Calculated properties

At the r2SCAN+U level, Co2TeO6 (P42/mnm) (at T = 300 K) shows a κph ∥ a of 36 W m-1 K-1, a lattice thermal conductivity along [010] of 36 W m-1 K-1 and a c-axis lattice thermal conductivity of 56 W m-1 K-1.
At the r2SCAN+rVV10 level, ZrCl4 (P2/c) (at 300 K) shows a lattice contribution to the thermal conductivity of 0.67 W m-1 K-1, a kL (no isotope scattering) of 0.67 W m-1 K-1, a lattice contribution to the thermal conductivity with 100 nm grains of 0.59 W m-1 K-1, a lattice heat diffusivity of 0.47 mm²/s, a constant-volume heat capacity of 1.41 MJ/(m³ K) and an anharmonic phonon line width in % of frequency (heat-capacity-weighted average) of 4.6.
According to DFT (r2SCAN), OsNaO3 (Pnma) (at T = 300 K) has a κph ∥ a of 9.8 W m-1 K-1, a lattice thermal conductivity along [010] of 9.3 W m-1 K-1 and a c-axis lattice thermal conductivity of 9.5 W m-1 K-1.
At the r2SCAN+rVV10 level, Ba2OTe (P4/nmm) (at 300 K) shows a κph ∥ a of 3.6 W m-1 K-1, a lattice thermal conductivity along [010] of 3.6 W m-1 K-1 and a c-axis lattice thermal conductivity of 1.6 W m-1 K-1.
At the DFT (r2SCAN) level, MgCdO2 (R-3m) (at 300 K) shows a lattice contribution to the thermal conductivity of 8.7 W m-1 K-1, a kL (no isotope scattering) of 9.0 W m-1 K-1, a lattice contribution to the thermal conductivity with 100 nm grains of 6.3 W m-1 K-1, a lattice heat diffusivity of 2.8 mm²/s, a constant-volume heat capacity of 3.07 MJ/(m³ K) and an anharmonic phonon line width in % of frequency (heat-capacity-weighted average) of 2.5.
At the DFT (r2SCAN) level, VCr2Se4 (C2/m) (at T = 300 K) shows a κph ∥ a of 7.1 W m-1 K-1, a lattice thermal conductivity along [010] of 11 W m-1 K-1 and a c-axis lattice thermal conductivity of 8.2 W m-1 K-1.
At the DFT (r2SCAN) level, CuHg2InS4 (Pmn21) (at 300 K) shows a lattice contribution to the thermal conductivity of 1.2 W m-1 K-1, a kL (no isotope scattering) of 1.2 W m-1 K-1, a lattice contribution to the thermal conductivity with 100 nm grains of 0.88 W m-1 K-1, a lattice heat diffusivity of 0.75 mm²/s, a constant-volume heat capacity of 1.64 MJ/(m³ K) and an anharmonic phonon line width in % of frequency (heat-capacity-weighted average) of 3.7.
According to DFT (r2SCAN), triclinic tungsten trioxide (at T = 300 K) has a lattice contribution to the thermal conductivity of 6.9 W m-1 K-1, a kL (no isotope scattering) of 6.9 W m-1 K-1, a lattice contribution to the thermal conductivity with 100 nm grains of 5.8 W m-1 K-1, a lattice heat diffusivity of 3.1 mm²/s, a constant-volume heat capacity of 2.25 MJ/(m³ K) and an anharmonic phonon line width in % of frequency (heat-capacity-weighted average) of 1.8.
At the r2SCAN+rVV10 level, TiSe3 (titanium triselenide) (P21/m) (at T = 600 K) shows a lattice contribution to the thermal conductivity of 1.7 W m-1 K-1, a kL (no isotope scattering) of 1.7 W m-1 K-1, a lattice contribution to the thermal conductivity with 100 nm grains of 1.4 W m-1 K-1, a lattice heat diffusivity of 0.90 mm²/s, a constant-volume heat capacity of 1.87 MJ/(m³ K) and an anharmonic phonon line width in % of frequency (heat-capacity-weighted average) of 7.6.
At the DFT (r2SCAN) level, AgInW2O8 (P2/c) (at 600 K) shows a lattice contribution to the thermal conductivity of 1.4 W m-1 K-1, a kL (no isotope scattering) of 1.4 W m-1 K-1, a lattice contribution to the thermal conductivity with 100 nm grains of 1.3 W m-1 K-1, a lattice heat diffusivity of 0.47 mm²/s, a constant-volume heat capacity of 3.02 MJ/(m³ K) and an anharmonic phonon line width in % of frequency (heat-capacity-weighted average) of 5.0.
According to r2SCAN+U+rVV10, HfNiCl6 (P-31c) (at T = 600 K) has a κph ∥ a of 1.4 W m-1 K-1 and a lattice thermal conductivity along [010] of 1.4 W m-1 K-1.
At the r2SCAN+U level, Bi2MnSnO6 (R3) (at 300 K) shows a lattice contribution to the thermal conductivity of 2.9 W m-1 K-1, a kL (no isotope scattering) of 2.9 W m-1 K-1, a lattice contribution to the thermal conductivity with 100 nm grains of 2.1 W m-1 K-1, a lattice heat diffusivity of 1.2 mm²/s, a constant-volume heat capacity of 2.47 MJ/(m³ K) and an anharmonic phonon line width in % of frequency (heat-capacity-weighted average) of 4.8.